Formula, Symmetry, Case, Theory, Remark, Result
La₃Y₃PSb₅, "P1, No. 1", -, v2-sregTM, -, density of states within about 0.4 eV of the Fermi energy 0.166 states/eV per atom
Au₆In₅Bi, "R32, No. 155", -, r2SCAN+SOC, -, density of states within about 0.4 eV of the Fermi energy 0.356 states/eV per atom
MgMnIr₂, "R3̄m, No. 166", -, v2-sregTM, -, density of states within about 0.4 eV of the Fermi energy 0.555 states/eV per atom; maximum spin magnetic moment on a single atom 3.234 μ_B
Au₆Sn₂Bi₃Sb, "Amm2, No. 38", uniaxially strained by -0.8% along [001], HSE12, -, density of states within about 0.4 eV of the Fermi energy 0.365 states/eV per atom
Co₆Zn₂CdSi₃, "Cmmm, No. 65", -, HSE06 hybrid DFT, "doubtful: a missing or small moment may come from starting with too little spin, or none", density of states within about 0.4 eV of the Fermi energy 0.329 states/eV per atom
Mn₄CoIr₇, "C2, No. 5", fixed Ru₄CoIr₇ cell, r2SCAN meta-GGA, -, density of states within about 0.4 eV of the Fermi energy 0.983 states/eV per atom; electron spin polarization in an energy window around E_F -4.24 %; maximum spin magnetic moment on a single atom 3.419 μ_B
Sr4Pd2Au, R3m, R3m order with 75% unlike pairs, DFT (PBEsol), -, "density of states within about 0.4 eV of the Fermi energy 0.545 states/eV per atom; E_rel (reference: R3̄m ordering, 100% unlike pairs) -4.347 meV/atom"
Sc₆Mn₃AlGa₂C₃, "C2/m, No. 12", uniaxially strained by -2.4% along [100], MS-PBEl, -, density of states within about 0.4 eV of the Fermi energy 0.356 states/eV per atom
TiNb₃S₈, "P3̄m1, No. 164", "-3% equibiaxial strain in (0001), other strain components zero", rev-vdW-DF2, -, density of states within about 0.4 eV of the Fermi energy 0.447 states/eV per atom; energy relative to the unstrained structure 24.00 meV/atom; direction-averaged in-plane stress σ_ip (positive for tension) -6.749 GPa
Ni₄AgPdSn₈, "C2/m, No. 12", -2% (001) biaxial strain, r2SCAN+rVV10, -, density of states within about 0.4 eV of the Fermi energy 0.316 states/eV per atom; energy relative to the unstrained structure 8.959 meV/atom; direction-averaged in-plane stress σ_ip (positive for tension) -3.754 GPa
HfTaTi₂O₈, "C2/m, No. 12", +4.5% (001) biaxial strain, MS-B86bl, -, density of states within about 0.4 eV of the Fermi energy 0.196 states/eV per atom; electron spin polarization in an energy window around E_F 93.37 %; maximum spin magnetic moment on a single atom 0.447 μ_B
SrY₂S₃, "P3̄m1, No. 164", P3̄m1 atomic arrangement with 33% mixed pairs, DFT (PBEsol), -, density of states within about 0.4 eV of the Fermi energy 0.333 states/eV per atom